Task: estimate the BEEF-vdW on rev-vdW-DF2 geometries result for an ordered monolayer of the amine C6H7N (R-NH2 → RNH2*, R = phenyl) on clean (001) surface of monoclinic HfO₂ (molecular coverage 2.53 nm⁻², 2 per periodic cell) (remark: not checked against measurements; includes a rearrangement of the surface).
Answer: reaction energy per molecule (from the uncoated surface and the gas, negative if favourable) -1.38 eV

Task: estimate the r²SCAN result for Cu substituting for Ni at the coincidence interface of NiAl(110) with O-terminated α-quartz SiO2(0001) (one solute atom per 1.74 nm², matched at 15:8 surface cells, rotated by 30°, SiO2 strained by 2.9% and 0.8%) (remark: this method missed its lab check; an idealized interface, with no sites tried inside the SiO2; the partner has distorted; the conductor would break within itself first; the fracture surfaces are metastable; the bare oxygen-rich face may have a lower form).
Answer: Rice-Wang change in the work of separation per solute atom (negative if embrittling) (solute on the NiAl fracture surface) 0.00 eV and change in the work of separation per area (solute on the NiAl fracture surface) 0.00 J/m²

Q: What does HSE give for Cu in an interstitial position (Cuᵢ) in alpha-Al₂O₃ (#167) (charge +2, spin 1/2, about Ci symmetry, nucleus: Al with 6 O at 1.81 to 2.07 Å, 2.83 Å from the atom with the most spin, mean of 2 alike) (remark: the isotropic part lacks core polarization)?
A: The isotropic ²⁷Al hyperfine coupling a is -2.21 MHz and the axial ²⁷Al hyperfine coupling b (A∥ = a + 2b) is 0.69 MHz.

Task: estimate the ωB97M-V//r²SCAN+rVV10 result for tricarbonyl(trimethylenemethane)ruthenium adsorbed on amorphous SiO2 with 4.1 F per nm² (1.45 nm² cell) (remark: not checked against measurements; one patch of a glass that a learned potential made; the slab has a lower form).
Answer: molecular adsorption energy (negative if bound) -0.74 eV

Task: estimate the r²SCAN result for Cd interstitial in a-InGaZnO₄ (q = +2 e, Fermi level in mid-gap, arithmetic mean over the global-minimum sites of the cells) (remark: not checked against measurements; a learned potential made the glass; the glass settled further in some cells).
Answer: solution energy (against bulk Cd) -2.04 eV and solution energy (against a free Cd atom) -3.11 eV

Q: What does ωB97M-V//ωB97X-D3(BJ) give for the breakup of the free negative ion WF₂(OH)⁻ into WF(OH) and F⁻ fragments (remark: not checked against measurements; a ground state's spin is unsure)?
A: The dissociation energy at 0 K is 2.94 eV.

Task: estimate the rev-vdW-DF2 result for AlClI adsorbed on Al-terminated Al3Ti(110).
Answer: shortest bond from adsorbate Al to surface Ti 2.58 Å, shortest bond from adsorbate Al to surface Al 2.87 Å, shortest bond from adsorbate Cl to surface Al 2.60 Å, shortest bond from adsorbate I to surface Al 3.04 Å, Al-Cl bond length within the adsorbate 2.26 Å and Al-I bond length within the adsorbate 2.63 Å

Task: estimate the optB88-vdW result for SiH₃Cl on bare C54-phase TiSi₂(001) (molecular adsorption, coverage 0.64 nm⁻²) (remark: not checked against measurements; the slab relaxes otherwise than in r2SCAN+rVV10; the thin slab distorts; the surface is metastable, as it has a lower form; at best metastable, as a reacted form is lower in r2SCAN+rVV10).
Answer: adsorption energy (negative if bound) -1.18 eV

Task: estimate the LAK on r²SCAN geometries result for an In atom (bonded to 6 O at 2.16 to 2.36 Å) in amorphous In2O3 (defect-free, quenched sample 4) (remark: such values missed their lab check, which had only other elements; a learned potential made the glass).
Answer: quadrupole coupling C_Q of ¹¹⁵In 187 MHz

Q: What does optB88-vdW//rev-vdW-DF2 give for surface-bound CH₂ on aluminum-terminated θ-CuAl₂(001) (remark: the same calculation in rev-vdW-DF2 missed its lab check)?
A: The formation energy (against CH4(g) and H2(g)) is 0.20 eV.

Q: What does detailed balance with unit sticking on rev-vdW-DF2 give for Rh(C2H4)2Cp adsorbed on Si-terminated MnP-type RhSi(011) (axes b < a < c) (remark: this method missed its lab check on binding energies)?
A: The log10 of the desorption rate constant in s⁻¹ (200 °C) is 8.6, the log10 of the desorption rate constant in s⁻¹ (300 °C) is 10.2 and the log10 of the desorption rate constant in s⁻¹ (400 °C) is 11.3.

Q: What does r²SCAN give for a vacancy of Zr in HfZrO4 (Pc) (net spin 0 μB at charge -2 and 1 μB at charge -3, in a metastable form at charge -3) (remark: one charge is never the lowest (negative U); one vibration describes it poorly; from an extrapolated curve; such values missed their lab check)?
A: The Huang Rhys factor (charge -2, from the geometry of charge -3) is 22 and the Huang Rhys factor (charge -3, from the geometry of charge -2) is 87.